Formula  Symmetry  Functional  Cell volume per atom [Å3/atom]
CrCoHoSi₂  Ibam  DFT-PBE  15
Ti₂SrBaO₆  Amm2  PET-MAD-S 1.6 (machine-learned potential)  12